Computed values

Calculations on the reactant complex of the gas-phase ligand exchange Si(OCH3)4 + AlH3 → SiH(OCH3)3 + AlH2(CH3O) (singlet) with ωB97M-V//ωB97X-D3(BJ) (remark: not checked against measurements) yield a H_rel (298 K, separated reactants as zero) of -95.4 kJ mol⁻¹.
With ωB97M-V//ωB97X-D3(BJ), we obtain for the product complex (PC) for the abstraction NiCl2(g) + H(g) → NiCl(g) + HCl(g) (S = 1/2) (remark: not checked against measurements) a H_rel (298 K, separated reactants as zero) of -164.6 kJ mol⁻¹.
Calculations on the gas-phase MoOF4···SiH3NHSiH3 reactant complex leading to MoO(N(SiH3)2)F3 + HF (singlet; second reactant: a molecular model of an imide bridge; surface modeled: silicon nitride) with ωB97M-V//ωB97X-D3(BJ) (remark: not checked against measurements) yield a H_rel (298 K, separated reactants as zero) of -63.5 kJ mol⁻¹.
With r²SCAN-D4//ωB97X-D3(BJ), we obtain for the reactant complex of the gas-phase abstraction WH2Cp2 + Cl → WHCp2 + HCl (doublet) (remark: not checked against measurements; strong spin-orbit coupling is left out) a H_rel (298 K, separated reactants as zero) of -171.0 kJ mol⁻¹.
Calculations on the pre-reaction complex of the gas-phase ligand exchange RhCl(CO)2 + Zn(C2H5)2 → Rh(C2H5)(CO)2 + Zn(C2H5)Cl (singlet state) with PBE0-D3(BJ)//ωB97X-D3(BJ) (remark: not checked against measurements) yield a H_rel (298 K, separated reactants as zero) of -87.2 kJ mol⁻¹.
Calculations on the post-reaction complex for the gas-phase silyl transfer HfF4 + SiH2Cl2 → Hf(SiHCl2)F3 + HF (singlet state) with PBE0-D3(BJ)//ωB97X-D3(BJ) (remark: not checked against measurements) yield a H_rel (298 K, separated reactants as zero) of 143.0 kJ mol⁻¹.
With PBE0-D3(BJ)//ωB97X-D3(BJ), we obtain for the reactant complex of the gas-phase reaction HfCp2Cl2 + SiH(OSiH3)3 → HfHCp2Cl + SiCl(OSiH3)3 (singlet; second reactant: a molecular model of a hydride; surface modeled: silica) (remark: not checked against measurements) a H_rel (298 K, separated reactants as zero) of -27.7 kJ mol⁻¹.
With r²SCAN-D4//ωB97X-D3(BJ), we obtain for the product complex of the gas-phase ligand exchange BCl3 + Al(N(CH3)2)3 → BCl2N(CH3)2 + Al(N(CH3)2)2Cl (singlet) (remark: not checked against measurements) a H_rel (298 K, separated reactants as zero) of -292.4 kJ mol⁻¹.
With r²SCAN-D4//ωB97X-D3(BJ), we obtain for an intermediate minimum on the potential energy surface for the gas-phase ligand exchange MoOCl4 + Al(C2H5)3 → MoO(C2H5)Cl3 + Al(C2H5)2Cl (singlet, both breaking and forming bonds present, off the reaction path) (remark: not checked against measurements) a H_rel (298 K, separated reactants as zero) of -49.4 kJ mol⁻¹.
Calculations on the pre-reaction complex of the gas-phase ligand exchange MoOF4 + SiH(CH3)3 → MoH(O)F3 + SiF(CH3)3 (singlet state) with ωB97M-V//ωB97X-D3(BJ) (remark: not checked against measurements) yield a H_rel (298 K, separated reactants as zero) of -31.3 kJ mol⁻¹.
With ωB97M-V//ωB97X-D3(BJ), we obtain for the product complex of the gas-phase reaction Hf(CH3O)(MeCp)2(CH3) + HOSiH2OSiH2OH → Hf(OSiH2OSiH2OH)(CH3O)(MeCp)(CH3) + MeCpH (singlet; second reactant: a molecular model of a pair of neighbouring silanols; surface modeled: silica; MeCpH: 1-methylcyclopentadiene) (remark: not checked against measurements) a H_rel (298 K, separated reactants as zero) of -79.0 kJ mol⁻¹.
Calculations on a reaction intermediate along the gas-phase insertion pathway from HfCl4 and SiF2 to Hf(SiClF2)Cl3 (singlet, with both the reactant and the product bonds) with ωB97M-V//ωB97X-D3(BJ) (remark: not checked against measurements) yield a H_rel (298 K, separated reactants as zero) of -50.8 kJ mol⁻¹.